Crystal, Case, Functional, Remark, Vertical emission energy for radiative hole capture at charge state 0 [eV], Vertical hole photoionization energy of the defect in charge state +1 [eV]
baddeleyite-type HfO2, "Hf self-interstitial (Hf(i)), net spin 1 μB at charge +1 and 0 μB at charge 0, in a metastable form at charge +1", DD-r2SCAN, the host also self-traps holes; such values missed their lab check, 4.43, 5.97